First-principles data

Formula; Symmetry; Case; Theory; Remark; Result
chlorinated monoclinic HfO2(-111), with 2.3 terminal Cl and 6.9 bridging Cl per nm²; -; etch step *HfCl3 + HF(g) → *HfCl3-F + H (on 1 O) (HF splitting its H-F bond), 1.31 nm² cell; r2SCAN+rVV10; includes the strain of a crowded layer; length of the newly formed Hf-F bond in the product 1.94 angstrom
iodine–cesium neutral-atom pair in isolation; -; zero of energy at infinitely separated atoms, lowest electronic state obtained; scalar-relativistic Hartree-Fock; not checked against measurements; "interaction energy ΔE_int at 0.35 Å 10364.1 eV; interaction energy ΔE_int at 0.4 Å 7243.2 eV; interaction energy ΔE_int at 0.45 Å 5200.6 eV; interaction energy ΔE_int at 0.5 Å 3828.3 eV; interaction energy ΔE_int at 0.6 Å 2130.9 eV; interaction energy ΔE_int at 0.7 Å 1297.4 eV"
NiAl; Pm-3m; step along [011] on the Al-ended (100) surface, unreconstructed, one layer high, from the vicinal (5 -1 1) surface with terraces 10.1 Å wide, second lowest-energy edge termination in PBEsol at midway chemical potentials, whose least coordinated atom is Al with 6 neighbours, stoichiometric, for the Al atom with 13 neighbours within 2.98 Å; DFT-PBEsol; -; "atomic shift from the bulk-truncated position perpendicular to the vicinal plane (positive toward the vacuum) -0.06 angstrom; average change from bulk in the lengths of bonds to neighboring atoms -0.8 %"
KRh2P2; I4/mmm; r2SCAN structure; r2SCAN with spin–orbit coupling; -; "resistivity–mean free path product for transport along a, constant-λ approximation 16.6 ×10⁻¹⁶ Ω m²; ρλ along the c axis at constant λ 346 ×10⁻¹⁶ Ω m²; ρ×λ figure of merit (constant mean free path, from the isotropic average of the conductivity tensor) 24.3 ×10⁻¹⁶ Ω m²"
O interstitial in a TiN(111)-electroded amorphous HfO2 stack with 5.2 extra O atoms per nm² of area; -; distance to the outermost electrode plane 1.3 Å, interface 1, sheet density 8.6×10¹³ cm⁻²; LAK; "one site in one model; the defect moves or rebonds away from this site"; "ΔN_Bader of the electrode due to the defect (positive for electrons gained) -0.77; q_B(O), the net Bader charge -1.41 e"
gas-phase dissociative electron attachment e⁻ + MoCl2(NMe2) → MoCl2⁻ + NMe2; -; -; r2SCAN-D4//ωB97X-D3(BJ); not checked against measurements; thermochemical threshold E_th(0 K) 0.95 eV
a-HfO2/a-SiO2 stack; -; "Si atom (bonded to 3 O at 1.63 to 1.71 Å and 1 Ti at 2.67 Å; bonded to the added Ti; 1.3 Å into the amorphous SiO2 from the interface) at Ti on Hf's site (charge -3; spin moment 1 μB; at the interface) in a stack"; PBEsol ΔSCF on HSE06 geometries; "atoms' shifts narrowly missed their lab check; one small model of the interface; includes a wider rearrangement of the stack; atoms move off their sites; the frozen core made Si's shifts 12% too large in test molecules"; "initial-state contribution to the Si 2p core-level shift relative to the mean line position inside defect-free amorphous SiO2 -1.15 eV; final-state contribution to the Si 2p core-level shift relative to the mean line inside defect-free amorphous SiO2 -0.79 eV"
the gas-phase ligand exchange Hf(N(CH3)2)4 + BH3 → HfH(N(CH3)2)3 + BH2N(CH3)2; -; -; transition-state theory with Eckart tunneling on PW6B95-D3(BJ)//ωB97X-D3(BJ); "not checked against measurements; in ωB97M-V at 300 °C it's limited by collisions, so only an upper bound; overstated, as the saddle lies below the reactants; the pair may be trapped as a complex"; "common logarithm of the high-pressure limiting rate coefficient in cm³ molecule⁻¹ s⁻¹ at 100 °C -9.2; common logarithm of the high-pressure limiting rate coefficient in cm³ molecule⁻¹ s⁻¹ at 200 °C -9.2; common logarithm of the high-pressure limiting rate coefficient in cm³ molecule⁻¹ s⁻¹ at 300 °C -9.1; common logarithm of the high-pressure limiting rate coefficient in cm³ molecule⁻¹ s⁻¹ at 400 °C -9.1"
unimolecular decomposition RuI2(CO)⁻ → I + RuI(CO)⁻ in vacuum; -; -; ωB97M-V//ωB97X-D3(BJ); not checked against measurements; reaction energy for dissociation at 0 K 3.02 eV
polar o-Hf0.5Zr0.5O2 with 6.25% of the cations replaced by Ga and 1.56% of the O sites left vacant as compensation; -; epitaxially strained to the (001) plane of the polar phase at +3% biaxial strain, in its own lowest-energy orientation, single Hf15Zr15Ga2O63 SQS; DFT-PBEsol; not checked against measurements; E − E(monoclinic film) 87.5 meV per formula unit
a-InGaZnO (In:Ga:Zn = 2:2:1); -; O atom (bonded to 1 In, 1 Ga and 2 Zn at 1.97 to 2.20 Å), pristine structure from quench run 4; DFT (r2SCAN); "such values missed their lab check; a learned potential made the glass"; "¹⁷O QCC (C_Q) 1.78 MHz; quadrupole asymmetry parameter η 0.37"
the aqueous equilibrium [Ga(C3H2O4)(H2O)4]⁺ ⇌ [Ga(C3H2O4)(OH)(H2O)3] + H⁺; -; ligand, in any protonation state: malonate; ωB97M-V/SMD//B3LYP-D4 with 12 explicit outer waters; "this method missed its lab check; the method's mean absolute error on like measurements is 1.6 log units"; "−log₁₀ K_a (T = 25 °C) 4.9; standard reaction Gibbs energy at 25 °C 28.1 kJ/mol"
hexagonal wurtzite Al0.75Sc0.25N having Be on 12.5% of its cation sites and compensating vacancies on 4.17% of its N sites; -; no applied stress, one SQS realization with cell contents Al30Sc12Be6N46, uniformly poled (one domain); r2SCAN+rVV10; not checked against measurements; "elastic stiffness constant C11 291 GPa; elastic stiffness constant C12 133 GPa; elastic stiffness constant C13 117 GPa; elastic stiffness constant C33 192 GPa; elastic stiffness constant C44 95 GPa"
gas-phase dissociative ionization e⁻ + Si(nPr)Cl3 → Si(nPr)Cl2⁺ + Cl + 2 e⁻; -; -; B2GP-PLYP-D3(BJ)//ωB97X-D3(BJ); not checked against measurements; thermochemical threshold E_th(0 K) 11.73 eV
peroxo species hosting self-trapped holes (charge state +2) in the amorphous phase of Ga2O3; -; -; DFT (r2SCAN); "a learned potential made the glass; not checked against measurements, and a related check on crystals missed"; "standard deviation of the (+2/0) charge transition level across sites at the top of the valence band 0.21 eV; standard deviation of the (+2/0) charge transition level above the VBM, across sites at the top of the valence band 0.13 eV"
gaseous AlMeCl2⁻; -; doublet, anion of: dichloro(methyl)aluminium; ωB97X-D3(BJ); -; "r(Al-C) 1.991 angstrom; aluminum–chlorine distance (centre to ligand) 2.218 angstrom; angle C-Al-Cl 108 degrees; θ(Cl–Al–Cl) 107 degrees"
non-crystalline Al2O3 with 7.2 OH groups per square nanometre and Ru(CO)3(tmm·H) grafted onto O by reaction of Ru(tmm)(CO)3 with a surface O-H group; -; reaction Ru(CO)3(tmm·H)* + H2 → RuH(CO)3* + tmm·H2, cell footprint 1.11 nm²; ωB97M-V//r2SCAN+rVV10; "not checked against measurements; one patch of a glass that a learned potential made; the precursor's own reaction is doubtful; the slab has a lower form"; "E_a from the adsorbed state 1.66 eV; apparent activation energy relative to the separated reactants 1.53 eV; ΔE_rxn (separated reactants → adsorbed products) -0.59 eV; energy of the separated products relative to the separated reactants 1.09 eV; reaction energy between isolated reactants and isolated products, surface annealed -0.61 eV; desorption energy E_des of the gas-phase product 1.68 eV"
Rh grown pseudomorphically on Fe(100); -; -; r2SCAN+rVV10; this method missed its lab check on wetting; "ΔE per atom for adding monolayer 1 from unstrained bulk metal (< 0 for wetting) -0.43 eV; energy per atom to add ML 2, referenced to strain-free bulk metal 0.51 eV; areal energy cost of depositing the first monolayer from the bulk metal (negative if favorable) -0.85 J/m2; energy released per atom on forming the first monolayer from free gas-phase atoms (positive if exothermic) 6.22 eV; energy per atom to bury the first monolayer beneath the top substrate layer 0.06 eV"
gas-phase reaction BiH2 → BiH + H; -; -; a collision-limit estimate on PBE0-D3(BJ); "not checked against measurements; spin-orbit coupling is treated only roughly"; "maximum possible log10 k∞ at 200 °C, k∞ in s⁻¹ -6.9; maximum possible log10 k∞ at 300 °C, k∞ in s⁻¹ -3.0; maximum possible log10 k∞ at 400 °C, k∞ in s⁻¹ -0.3"
TiN(111), with a full layer of O in the places of the next N, and H on one O in three; -; "reaction O-H* + HfCp(NMe2)3 → O-Hf(C5H5)(NMe2)2* + HNMe2 (with further changes of bonds; HfCp(NMe2)3 = (cyclopentadienyl)tris(dimethylamido)hafnium), 0.93 nm² cell"; optB88-vdW//r2SCAN+rVV10; "not checked against measurements; other bonds change too; the gaseous product is hardly bound there"; ΔE_rxn (separated reactants → adsorbed products) -2.34 eV
cubic O3Y2; Ia-3; (Va_Y–Va_O) defect complex, charge -1, on the Y site with 6 O at 2.25 to 2.33 Å, atom: Y with 6 O at 2.14 to 2.40 Å, 3.4 Å from the defect; r2SCAN ΔSCF; such values missed their lab check, which had only other elements; "Y 3d binding energy shift with respect to the corresponding site in the pristine bulk -0.75 eV; Y 3d core-level binding energy shift relative to the average over Y sites in the perfect crystal -0.67 eV; initial-state component of the yttrium 3d XPS chemical shift, referenced to the same crystallographic site in the defect-free host -0.75 eV; screening contribution to the Y 3d binding-energy shift with respect to the corresponding site in the pristine crystal 0.00 eV"
gaseous TaCpCl4⁺; -; doublet, cation of: tetrachloro(cyclopentadienyl)tantalum; ωB97X-D3(BJ); -; ZPE 2.503 eV
HfF4 (100); -; reaction Hf* + 4 F* + 3 Sn(acac)2(g) → Hf vacancy + HfF(acac)3(g) + 3 SnF(acac)(g) at a top Hf atom (originally bonded to 6 F), simulation cell with a 1.52 nm² cross-section parallel to the surface; r2SCAN+rVV10; this method missed its lab check on which materials etch; ΔE_overall per atom removed 2.65 eV
Heusler AlNbNi2; -; -; DFT-PBEsol; "not checked against measurements; the lattice has imaginary phonons at 295 K in one or more functionals"; "Sharvin conductance per unit area through the (001) plane 0.566 ×10¹⁵ S/m²; Sharvin conductance per unit area through the (110) plane 0.595 ×10¹⁵ S/m²; Sharvin conductance per unit area through the (111) plane 0.617 ×10¹⁵ S/m²; ballistic conductance per area, mean over all planes 0.595 ×10¹⁵ S/m²"
reaction CCHCHCHCCHCH2CO* + O* → CCHCHCHCCCH2CO* + OH* on the Rh(211) surface; -; -; rev-vdW-DF2; this method missed its lab check; activation barrier with respect to the separately adsorbed reactants 1.53 eV
an isolated pair of neutral Cl and Sc atoms; -; lowest electronic state found, classical scattering by the repulsive part of the potential, by centre-of-mass energy; scalar-relativistic CCSD(T); not checked against measurements; "σ_m at 100 eV 3.41 Å²; σ_m at 300 eV 1.98 Å²; σ_m at 1000 eV 0.911 Å²; σ_m at 3000 eV 0.399 Å²"
α-AlF3; R-3c; interstitial W, with the pure elements as reservoirs; rev-vdW-DF2 with HSE06 band edges; "a lower state may be missing; an unsure finite-size correction; not checked against measurements"; "midgap formation energy 7.51 eV; stable charge state q at midgap E_F 2 e"
IrAl intermetallic; Pm-3m; suspended (110)-oriented film, 0.64 nm in thickness,, 3 layers of atoms, upper face decorated with ordered hydrogen adatoms at an areal density of 7.9 nm⁻²; DFT (r2SCAN); -; DOS(E_F) normalised by the number of atoms in the conductor 0.522 states/(eV atom)
a-InGaZnO (In:Ga:Zn = 4:1:1); -; "In atom (bonded to 6 O; 3.77 Å from the defect) at an O vacancy (charge 0; the missing O was bonded to 3 In and 1 Ga; nearest metals Ga at 1.5 Å, In at 1.8 Å, In at 2.3 Å, In at 2.8 Å and In at 3.8 Å)"; LAK on r2SCAN geometries; "such values missed their lab check, which had only other elements; a learned potential made the glass"; QCC C_Q for In-115 268 MHz
Pca2₁ Hf0.5Zr0.5O2 with 3.12% Ce on the cation sites; -; cell and ions relaxed to zero stress, single Zr16Hf15CeO64 SQS cell; hybrid DFT (HSE06); not checked against measurements; average ion-clamped dielectric constant ε_∞ 4.59
a-InGaZnO (In:Ga:Zn = 2:1:2); -; "9 non-hydroxyl O atoms (those within 4 Å of the defect) at interstitial H (charge -1; as a hydroxyl; nearest metals Zn at 2.4 Å, Zn at 2.4 Å, Zn at 2.6 Å, In at 2.9 Å and In at 3.0 Å)"; DFT (r2SCAN); "not checked against measurements; a learned potential made the glass; it may ionize in a larger cell; metals trap two of the electrons, and in HSE06 such forms are almost never as stable as charge +1; includes a lasting rearrangement of the glass; without the cell's charged background, about 0.2 eV higher per unit of positive charge"; average initial-state O 1s core-level binding energy shift relative to the same atoms in the defect-free structure -0.09 eV
clean (0001) surface of ruthenium; -; reaction HfI4 → HfI3* + I*, cell footprint 1.01 nm²; rev-vdW-DF2//r2SCAN+rVV10; "r2SCAN+rVV10 missed its lab check on barriers; other bonds change too"; "E_a from the adsorbed state 0.08 eV; apparent activation energy relative to the separated reactants -4.93 eV"